LDA run on TiO₂ (α-PbO₂ prototype, 8 f.u.) with 1 Ga-for-Ti and 1 Ta-for-Ti substitutions, fully optimized lattice, most stable atomic arrangement found (remark: the same calculation in r2SCAN+rVV10 missed its lab check; these methods wrongly put other TiO2 phases below rutile; the α-PbO2-type cell's phonons weren't tested) finished: energy relative to the rutile phase = -35.6 meV per formula unit
a collision-limit estimate on ωB97M(2)//PBE0-D3(BJ) run on gas-phase reaction SbCl2(OiPr) → SbCl2 + OiPr (remark: not checked against measurements) finished: log10 of an upper bound on the high-pressure rate constant in s⁻¹ (200 °C) = -15.9, log10 of an upper bound on the high-pressure rate constant in s⁻¹ (300 °C) = -9.7, log10 of an upper bound on the high-pressure rate constant in s⁻¹ (400 °C) = -5.3
PBEsol on r2SCAN+rVV10 geometries run on unsupported (101̄0) nanosheet of 6 cation layers taken from the wurtzite polymorph of AlN (P6_3mc), 2×1 supercell, 2 H₂O adsorbed on each surface per 31 Å² cell (remark: the same calculation in r2SCAN+rVV10 missed its lab check) finished: surface energy (mean of both faces, relative to the crystal and free H2O at 0 K) = -0.87 J/m², energy change from the bare film (per H2O taken up, negative if favorable) = -3.099 eV
harmonic transition-state theory on r2SCAN+rVV10//rev-vdW-DF2 run on elementary step MoO₂I₂* + Si* → MoO₂I* + SiI* on Mo(110) (remark: the same calculation in rev-vdW-DF2 missed its lab check on barriers) finished: log10 of the forward rate constant in s⁻¹ (200 °C, per site at unit coverages) = -3.3, log10 of the forward rate constant in s⁻¹ (300 °C, per site at unit coverages) = -0.4, log10 of the forward rate constant in s⁻¹ (400 °C, per site at unit coverages) = 1.6
r²SCAN run on amorphous In-Zn-O with In:Zn = 1:1, In atom (bonded to 6 O; 3.96 Å from the defect) at an O vacancy holding one H (charge +1; as H on metal; the missing O was bonded to 1 In and 3 Zn; nearest metals Zn at 1.9 Å, In at 1.9 Å, Zn at 2.1 Å, Zn at 2.6 Å and Zn at 3.3 Å) (remark: such values missed their lab check, which had only other elements; a learned potential made the glass) finished: quadrupole coupling C_Q of ¹¹⁵In = -167 MHz, field-gradient asymmetry η = 0.68
ωB97M-V//ωB97X-D3(BJ) run on gas-phase dissociative electron attachment e⁻ + PbMe → Pb⁻ + CH3 (remark: not checked against measurements) finished: thermochemical threshold energy at 0 K = 1.21 eV
HSE06+rVV10 on r2SCAN+rVV10 geometries run on lone Y atom on a one-layer-thick, defect-free h-BN membrane without a substrate (remark: the same calculation in r2SCAN+rVV10 missed its lab check) finished: binding energy (at its deepest site, against the free atom, positive if bound) = 0.53 eV, energy relative to the free atom (at the transition state for passing through) = 5.84 eV
HSE06 run on vacant O site near the boundary between non-crystalline Al₂O₃ and non-crystalline InGa₃Zn₂O₈, interface 1, depth 5.0 Å into a-InGa₃Zn₂O₈, CN(Ga) = 2, CN(Zn) = 2 (remark: one site in one model) finished: net spin moment (charge state +2) = 0.00 μB, shortest distance across the vacancy, Zn-Ga (charge state +2) = 3.11 Å
r²SCAN run on Si (silicon) (space group No. 227), sheared along [1̄1̄2] on (111), cell otherwise free to relax finished: distance between the Si-Si neighbours that the load stretches most (at 0% shear strain) = 2.356 Å, distance between the Si-Si neighbours that the load stretches most (at 1.4% shear strain) = 2.356 Å, distance between the Si-Si neighbours that the load stretches most (at 3.5% shear strain) = 2.357 Å, distance between the Si-Si neighbours that the load stretches most (at 7% shear strain) = 2.361 Å, distance between the Si-Si neighbours that the load stretches most (at 10.5% shear strain) = 2.368 Å, distance between the Si-Si neighbours that the load stretches most (at 14% shear strain) = 2.379 Å
LAK on r2SCAN geometries run on non-crystalline In–Ga–Zn oxide with [In]:[Ga]:[Zn] = 4:1:1, In atom (neighbours O at 2.11, 2.12, 2.14, 2.19, 2.24 and 2.38 Å; nearest metal In at 3.13 Å; 4.39 Å from the defect) at an O vacancy holding one H (charge 0; as H on metal; the missing O was bonded to 3 In and 1 Zn; nearest metals In at 1.9 Å, Ga at 1.9 Å, In at 2.5 Å, In at 3.0 Å and Zn at 3.0 Å) (remark: not checked against measurements; a learned potential made the glass; the structure isn't a minimum in HSE06; it may ionize in a larger cell; the isotropic part lacks core polarization; this form is never the stable one in HSE06) finished: isotropic ¹¹⁵In hyperfine coupling = 23.7 MHz, principal ¹¹⁵In hyperfine value (smallest in size) = 22.9 MHz, principal ¹¹⁵In hyperfine value (middle in size) = 23.2 MHz, principal ¹¹⁵In hyperfine value (largest in size) = 24.8 MHz
rev-vdW-DF2//r2SCAN+rVV10 run on β-phase Si₃N₄ (0001) surface functionalized with NH₂ at 6.0 groups/nm² and NH at 6.0 groups/nm², etch step (*N)2(*NH)Ge(NH2) + HF(g) + H2O(g) → (*N)2(*NH)GeF + H2O(g) + NH3(g) (HF replacing NH2, with H2O as the proton's relay; Ge in place of the reacting Si atom), in-plane cell area of 1.50 nm² (remark: not checked against measurements) finished: co-adsorption energy of both molecules before reaction (negative if bound) = -1.28 eV, reaction energy (from the separated reactants to the separated products) = -0.59 eV, reaction energy (from the separated reactants to the adsorbed products, before desorption) = -1.27 eV, desorption energy of both gaseous products = 0.69 eV
ωB97M-V/SMD//B3LYP-D4 with no outer waters run on aqueous [SeO3(OH)]⁻, tetrahedral, singlet finished: HOMO energy = -10.586 eV, LUMO energy (may be a diffuse state) = 0.644 eV, continuum solvation energy = -289.8 kJ/mol, dipole moment (about the center of mass) = 4.32 D
binary-encounter-Bethe (BEB) theory on Hartree-Fock orbitals with an ωB97M-V threshold run on gaseous RhI(CO)3, name: tricarbonyliodorhodium (remark: not checked against measurements; Hartree-Fock's electronic state may differ from DFT's) finished: total electron-impact ionization cross section at 10 eV = 0.763 Å², total electron-impact ionization cross section at 12 eV = 2.04 Å², total electron-impact ionization cross section at 15 eV = 4.16 Å², total electron-impact ionization cross section at 20 eV = 7.15 Å², total electron-impact ionization cross section at 30 eV = 12.2 Å², total electron-impact ionization cross section at 50 eV = 16.4 Å²
rev-vdW-DF2 run on butanal adsorbed on bare θ-TaN(0001), ending in Ta, coverage 1.12 per nm², intact (remark: the surface is metastable, as it has a lower form) finished: shortest bond from adsorbate O to surface Ta = 2.12 Å
HSE06 run on an O vacancy with 2 N in place of 2 O beside it near the interface of amorphous Al2O3 on amorphous In3GaZn2O8, 0.4 Å into the amorphous In3GaZn2O8 from interface 1 (remark: one site in one model; the glass itself may hold the carrier; includes a wider rearrangement of the stack; this method missed its lab check) finished: transition level above valence band of amorphous In3GaZn2O8 (+1/0) = 2.02 eV
HSE06 run on Si2N2O (space group Cmc21), Al on Si's site next to a vacancy of O, charge 0, spin 1/2, about C1 symmetry, nucleus: Si with 3 N at 1.71 Å, with the most spin (remark: this charge is never the stable one; the isotropic part lacks core polarization) finished: principal ²⁹Si hyperfine value (smallest in size) = -318 MHz, principal ²⁹Si hyperfine value (middle in size) = -319 MHz, principal ²⁹Si hyperfine value (largest in size) = -430 MHz
transition-state theory on r2SCAN-D4//PBE0-D3(BJ) run on gas-phase reaction WO2Cl2 + H2O → WO2Cl(OH) + HCl (remark: not checked against measurements; the barrier from the reactants' complex may be much higher) finished: log10 of the rate per molecule in s⁻¹ under 100 Pa of the co-reactant (200 °C) = -0.9, log10 of the rate per molecule in s⁻¹ under 100 Pa of the co-reactant (300 °C) = -0.2, log10 of the rate per molecule in s⁻¹ under 100 Pa of the co-reactant (400 °C) = 0.3
scalar-relativistic r2SCAN run on isolated neutral Sb–I atom pair, lowest unrestricted SCF solution located finished: net number of unpaired spins (1.5 Å apart) = 2, net number of unpaired spins (1.6 Å apart) = 2, net number of unpaired spins (1.8 Å apart) = 2, net number of unpaired spins (2 Å apart) = 2, net number of unpaired spins (2.2 Å apart) = 2, net number of unpaired spins (2.4 Å apart) = 2
r2SCAN+rVV10 run on SOCl₂ on α-quartz SiO₂(0001) with 9.7 geminal silanols per nm², adsorbed without dissociation, 0.70/nm² finished: deformation energy of the surface = 0.02 eV, deformation energy of the adsorbate = 0.00 eV, interaction energy of the deformed adsorbate and surface = -0.41 eV, nonlocal dispersion term of the adsorption energy = -0.20 eV, zero-point energy change on adsorption = 0.02 eV, highest harmonic wavenumber of the adsorbate = 1244 cm-1
transition-state theory on r2SCAN+rVV10 run on non-crystalline SiCN hydrogenated to 39 at.% H (cell formula Si₃₆N₂₂C₂₈H₅₄), reaction Si-H + H2S → Si-SH + H2 of one molecule with one Si-H bond, at one 1.5 Å Si–H bond selected for a low transition-state energy, attacked Si coordinated by 2 H, 1 N and 1 C, leaving H by 1 Si (remark: not checked against measurements; the glass is a bond-switching model; no tunnelling or back reaction) finished: log10 of the prefactor in s⁻¹ (including the zero-point term, 25 °C) = 12.3, log10 of the rate constant in s⁻¹ (once the molecule is beside the bond, 400 °C) = -1.6, log10 of the rate per bond in s⁻¹ (in equilibrium with the gas at 1 bar, 400 °C) = -4.8, log10 of the prefactor in s⁻¹ (including the zero-point term, 400 °C) = 11.7, log10 of the rate constant in s⁻¹ (once the molecule is beside the bond, 900 °C) = 3.8, log10 of the rate per bond in s⁻¹ (in equilibrium with the gas at 1 bar, 900 °C) = -0.2
r2SCAN with semicore states run on amorphous In-Zn oxide (In:Zn = 1:3), O atom (bonded to 1 In and 3 Zn at 1.97 to 2.14 Å), defect-free, quenched sample 3 (remark: such values missed their lab check; a learned potential made the glass) finished: quadrupole coupling C_Q of ¹⁷O = -2.19 MHz
HSE06 on r2SCAN geometries run on amorphous Ga-Zn-O with Ga:Zn = 2:1, O atom (neighbours Ga at 1.86 Å (which has 4 O), Ga at 1.89 Å (3 O), Ga at 1.97 Å (4 O); 2.46 Å from the defect) at an O vacancy (charge +1; the missing O was bonded to 2 Ga and 2 Zn; nearest metals Ga at 1.8 Å, Ga at 2.0 Å, Zn at 2.5 Å, Zn at 2.5 Å and Zn at 2.8 Å) (remark: not checked against measurements; a learned potential made the glass; this form is never the stable one in HSE06) finished: isotropic ¹⁷O hyperfine coupling = -177 MHz, principal ¹⁷O hyperfine value (smallest in size) = -165 MHz, principal ¹⁷O hyperfine value (middle in size) = -166 MHz, principal ¹⁷O hyperfine value (largest in size) = -200 MHz
scalar-relativistic CCSD(T) run on an isolated pair of neutral Co and Os atoms, lowest electronic state found, head-on collision, by centre-of-mass energy (remark: not checked against measurements; lacks spin-orbit coupling, which matters here) finished: distance of closest approach (at 10 eV) = 1.479 Å, distance of closest approach (at 30 eV) = 1.283 Å, distance of closest approach (at 100 eV) = 1.060 Å
RPBE on rescaled PBEsol geometries run on WSi₂ (tungsten disilicide), [33̄1]-oriented step edge on the (110) face, C11b structure, unreconstructed, one layer high, from the vicinal (3 2 -3) surface with terraces 5.7 Å wide (remark: such dipoles came out smaller than the few measured ones) finished: step dipole moment per period (positive if it lowers the work function) = -0.088 D
HSE06 on r2SCAN geometries run on Fd-3m germanium host with arsenic impurities at 3.12% occupancy of the Ge site (1.4×10²¹ cm⁻³), regularly spaced neutral dopants, constrained to the pristine r2SCAN cell, no SO coupling, CBM assigned to the L point (remark: this method missed its lab check; the band edge that is followed isn't the host's outermost in this method) finished: calculated change in the band gap on doping (between the host-like band edges) = -0.043 eV
RPBE//r2SCAN+rVV10 run on clean NiAl(110), etch step HF(g) → F (on 1 Al) + H (on 1 Al and 2 Ni) (HF breaking its H-F bond), cell area 0.92 nm² (remark: not checked against measurements) finished: activation barrier (from the adsorbed state) = 0.21 eV, transition-state energy (relative to the separated reactants) = 0.25 eV, reverse barrier = 1.22 eV, overall barrier (largest rise from any state to a later one) = 0.25 eV
CCSD(T)//ωB97X-D3(BJ) run on the gas-phase dissociative electron attachment e⁻ + GeMeCl2 → GeCl2⁻ + CH3 (remark: not checked against measurements) finished: thermochemical threshold energy at 0 K = -0.19 eV
r²SCAN run on beta-gallium oxide (space group No. 12), Au interstitial (Auᵢ) (remark: the guest may have taken a host atom's site; this charge state isn't settled) finished: Bader charge of the Au atom (defect charge +4) = 1.38 e
optB88-vdW//rev-vdW-DF2 run on CH₃CCH₂N(CH₃)CH₃(ads) → N(CH₃)₂(ads) + CH₃CCH₂(ads) on mixed-terminated (Ni/Si) NiSi(111) (remark: the same calculation in rev-vdW-DF2 missed its lab check) finished: activation barrier from the adsorbed reactant = 0.93 eV
r2SCAN+rVV10 run on hydroxylated monoclinic ZrO₂ (1̄11) surface with a bridging OH density of 4.5 nm⁻², reaction O-H* + Mo(PhEt)2 → O-Mo(PhEt)(PhEt·H)* (Mo(PhEt)2 = bis(ethylbenzene)molybdenum), supercell area of 1.33 nm² finished: length of the new H-C bond in the product = 1.09 Å, length of the new Mo-O bond in the product = 2.09 Å
HISS run on interstitial H in amorphous Ga-Zn-O with an Ga/Zn atomic ratio of 1/2, 156-atom cell, configuration 2, Fermi energy at the conduction band edge, ½H₂ reference (remark: a learned potential made the glass; the activation energy is too high, to judge by measurements) finished: lowest formation energy plus long-range migration barrier (charge +1) = 0.93 eV
transition-state theory on r2SCAN+rVV10 run on amorphous HfO2 with 6.7 OH per nm², reaction [C2H2N3]* + Hf(NMe2)4 → NMe2* + [C2H2N3]Hf(NMe2)3* (Hf(NMe2)4 = tetrakis(dimethylamido)hafnium) at a full inhibitor layer of 1,2,4-triazole (bound by triazole + OH* → C2H2N3* + H2O; 4.2 per nm²), less one molecule per cell,, 1.19 nm² cell, gas at 10 Pa (remark: not checked against measurements; from a constrained structure, not a true saddle; one patch of a glass that a learned potential made; the product can fall back, so it assumes a further step that takes 1 s; with estimated vibrations) finished: log10 of the net rate per site in s⁻¹, ignoring competing reactions (150 °C) = -10.6, log10 of the net rate per site in s⁻¹, ignoring competing reactions (250 °C) = -12.5, log10 of the net rate per site in s⁻¹, ignoring competing reactions (350 °C) = -13.8